Calculated properties

Q: What does PBEsol ΔSCF on r²SCAN+rVV10 geometries give for an O atom (bonded to N, and to Co of the surface) of intact adsorbed N2O on bare Co(0001) (coverage 1.19 per nm²) (remark: at best metastable, as a reacted form is lower)?
A: The O 1s binding energy (referenced to the Fermi level, calibrated to one measured line) is 530.35 eV.

Task: estimate the TASK result for an N vacancy near the interface of Si2N2O on Si(001) (2.4 Å into the amorphous Si2N2O from interface 1, at a site bonded to 3 Si) (remark: one site in one model; one charge is only metastable; the defect moves or rebonds away from this site; the same calculation in HSE06 missed its lab check).
Answer: ε(+1/0) − E_VBM, Si 1.39 eV

Q: What does B3LYP-D4/C-PCM give for the third transition state in the aqueous cleavage of the B-N bond of B(NH2)2-NHB(NH2)2 (a cluster model of boron nitride) by water (3 further explicit waters, in pure water, associative path; at this point: H transfer)?
A: The B–N(leaving group) distance is 1.636 Å and the imaginary-mode frequency ν_i (magnitude) is 988 1/cm.

Q: What does optB88-vdW on rev-vdW-DF2 geometries give for an ordered monolayer of the carboxylic acid C8H8O2 (R-COOH → RCOO* + ½ H2, R = benzyl) on (111) face of bare silver (packing density 3.97 molecules/nm², 2 per supercell) (remark: not checked against measurements)?
A: The average reaction energy per adsorbate (uncoated surface and gas as reference, negative = favourable) is -0.95 eV.

Q: What does r²SCAN+rVV10 give for the band of the skeletal bend at N bonded to two C and two Ir (mixed with the rock of CH3 bonded to N; the higher in wavenumber of 2 such; one mode per cell) at the reacting site after the step SiMe3* → SiMe2* + Me* (earlier: SiMe3(NMe2) dissociates at its bond to NMe2) on clean (111) surface of iridium (cell area 1.0 nm²) (remark: such values missed their lab check in r2SCAN+rVV10; the product may have lower forms)?
A: The harmonic frequency is 534 1/cm and the harmonic frequency with H replaced by D is 452 1/cm.

Task: estimate the RPBE result for off-center O_Ni in orthorhombic nickel monosilicide in Pnma (remark: not checked against measurements).
Answer: defect formation energy relative to the lowest-energy O site at the Ni-rich limit where a native defect becomes spontaneous 0.43 eV

Task: estimate the r²SCAN result for an O atom (bonded to 1 In, 1 Ga and 2 Zn; 2.94 Å from the defect) at interstitial H (charge +1; as a hydroxyl; nearest metals Zn at 2.3 Å, Zn at 2.4 Å, Ga at 2.5 Å, Zn at 2.6 Å and Ga at 2.7 Å) in amorphous oxide with a metal composition of In:Ga:Zn = 1:3:6 (remark: not checked against measurements; a learned potential made the glass; without the cell's charged background, about 0.2 eV higher per unit of positive charge; with the core hole its sign may differ).
Answer: initial-state O 1s core-level binding energy shift relative to the O average in the defect-free film 0.37 eV and O 1s binding energy shift in the initial-state approximation, relative to the same atom without the defect -0.03 eV

Q: What does LDA give for a rutile TiO2 supercell (16 formula units) with 2 Sc and 1 W substituting for Ti atoms (lowest-energy config. found, zero-stress cell, s.g. Cm, ideal-rutile axes a ≤ b, monodomain, const. strain, 0 K) (remark: the same calculation in r2SCAN+rVV10 missed its lab check; the rutile cell can't hold a distortion that may lower it; functionals disagree on how polar it is; the cell is polar, so this may be a frozen ferroelectric's response; undoped rutile TiO2 comes out much too soft)?
A: The Tr(ε_static)/3 is 412, the static dielectric tensor component ε_aa is 198, the b-axis static k value is 198 and the total (ionic + electronic) dielectric constant in the c direction is 840.

Task: estimate the r²SCAN with a full core hole result for an O atom (of a hydroxyl; neighbours Zn at 2.01 Å (which has 4 O), Ga at 2.15 Å (5 O), In at 2.30 Å (5 O); H at 0.993 Å; 0.99 Å from the defect) at interstitial H (charge +1; as a hydroxyl; nearest metals Zn at 2.5 Å, Ga at 2.6 Å, Zn at 2.6 Å, In at 2.6 Å and In at 2.8 Å) in amorphous InGaZnO4 of low density (4.75 g/cm³) (1 eV broadening, energy scale calibrated to ZnO's measured peak) (remark: not checked against measurements; a learned potential made the glass).
Answer: σ_peak (O K-edge absorption, 1st of 2 peaks) 1.15 Mb and peak absorption cross section at the oxygen K edge (2nd peak out of 2) 1.49 Mb

Task: estimate the ωB97M-V/SMD//B3LYP-D4 with no outer waters result for [Cd(C2H8N2)2(H2O)2]2+ in water (distorted octahedral, singlet, ligand bound by 4 amine N; ligand, in any protonation state: ethylenediamine).
Answer: IAO charge on Cd 1.50 e, mean intrinsic atomic orbital charge per ethylenediamine ligand 0.21 e, average intrinsic atomic orbital (IAO) charge per coordinated water molecule 0.04 e and maximum hydrogen IAO charge 0.423 e

Task: estimate the r²SCAN on HSE06 geometries result for the hafnium–vacancy complex (HfAl–VO) in alpha-aluminum(III) oxide (charge 0, spin 1/2, about C1 symmetry, nucleus: Al with 5 O at 1.81 to 2.02 Å, 2.69 Å from the atom with the most spin).
Answer: ²⁷Al quadrupolar coupling constant -7.66 MHz and spin-up minus spin-down electron count in the atom's Voronoi cell 0.151 electrons

Task: estimate the r²SCAN+rVV10 result for the reaction O-H* + Ti(OMe)4 → O-Ti(OMe)3* + MeOH (first ligand exchange) on α-cristobalite SiO2(101) with 4.9 single silanols per nm² (1.63 nm² cell) (remark: this method missed its lab check on barriers).
Answer: activation energy from the adsorbed state 0.02 eV, transition-state energy relative to the separated reactants -1.15 eV, reverse barrier height measured from the adsorbed product state 0.49 eV and maximum rise in energy from any state to a later one on the full reaction and desorption profile 0.89 eV